Computed values

Task: estimate the r2SCAN result for a neutral missing oxygen atom (v$_\text{O}$) in karrooite (MgTi$_{2}$O$_{5}$) (O-rich conditions).
Answer: defect formation enthalpy ΔH$_{f}$ 5.68 eV

Task: estimate the r2SCAN result for the (101) surface of LiSrOF [Pnma].
Answer: surface energy per unit area 0.63 J m-2

Q: What does r2SCAN give for half-Heusler LiGaSn?
A: The density is 5.11 g/cc, the energy relative to competing phases is -50 meV per atom, the cohesive energy E$_{c}$ is 2.86 eV/atom and the N(E$_{F}$) is 0.03 per eV per atom.

Q: What does r2SCAN give for BaVO2(AsO4) [P21/c]?
A: The incompressibility is 65 GPa.

Q: What does r2SCAN give for RbK3Cu4Te4 [P-3m1]?
A: The cell volume per atom is 29.2 Å³/atom.

Q: What does r2SCAN give for a neutral O vacancy in NbSbO5 [P-1]?
A: The change in total cell magnetization due to one vacancy is 0.00 μB.

Q: What does r2SCAN give for a neutral N vacancy in Be7C2N2 [Pmma] (N-rich)?
A: The defect formation enthalpy ΔH$_{f}$ is 5.26 eV.

Q: What does r2SCAN give for the thorium tin oxide Th$_{2}$SnO$_{5}$ [P4/nmm]?
A: The modulus of rigidity (G) is 55 GPa and the Young's modulus E is 134 GPa.

Task: estimate the r²SCAN+rVV10 result for Cs2Mg2S3 [C2/m].
Answer: ΔH$_{f}$ -1.59 eV/atom

Q: What does r2SCAN give for Mn3SnBi [R-3m]?
A: The magnetic moment per atom is 0.00 μB/atom.

Q: What does r2SCAN give for the (11-20) surface of BaBPO5 [P3221]?
A: The surface energy per unit area is 0.63 J m-2.

Q: What does HSE06 give for the cesium lead zinc oxide Cs$_{2}$PbZnO$_{4}$ [Pc]?
A: The theoretical direct gap E$_{g}$^dir is 2.52 eV.

Q: What does r2SCAN give for CaGaAlGe [P-3m1]?
A: The incompressibility is 59 GPa.

Q: What does G0W0@r²SCAN give for Ca$_{3}$SiO$_{5}$ [P6$_{3}$mc]?
A: The offset of the lowest direct bandgap above the fundamental bandgap in one-shot GW before excitonic corrections is 0.00 eV.

Task: estimate the HSE06 result for Sr$_{3}$GeO$_{5}$ [Pa$\bar{3}$].
Answer: theoretical direct gap E$_{g}$^dir 5.27 eV

Q: What does r2SCAN give for the strontium platinum oxide SrPtO$_{3}$ [Pbca]?
A: The incompressibility is 84 GPa.